Formula  Case  Theory  Remark  Bond length d(C-H) [Å]  Vertical distance above the highest heavy atom of the adsorbate-free surface [Å]
SiO2 (amorphous, dried, strained and exposed Si, free OH: 1.4/nm²)  C atom (bonded to H and 2 N; C-N 1.33 Å) of intact adsorbed 1,2,4-triazole, θ = 0.69 nm⁻²  r²SCAN+rVV10  one small patch, and a learned potential made the glass; the surface is metastable, as it has a lower form  1.08  0.9